Computed values

## interstitial O atom close to the interface between SiO2 and 4H-SiC(11-20), site in a-SiO2 at 0.6 Å from interface no. 1, coordinated by 2 Si in the +2 state and by 2 Si in the -2 state
HSE results
remark: one site in one model; a metastable level; its rebonding leaves an atom further out short of a bond; the defect moves or rebonds away from this site; its depth differs with its charge; this method missed its lab check
transition level above valence band of 4H-SiC (0/-1): 2.87 eV
transition level below conduction band of 4H-SiC (0/-1): 0.26 eV
transition level above valence band of amorphous SiO2 (0/-1): 5.27 eV
transition level below conduction band of amorphous SiO2 (0/-1): 2.20 eV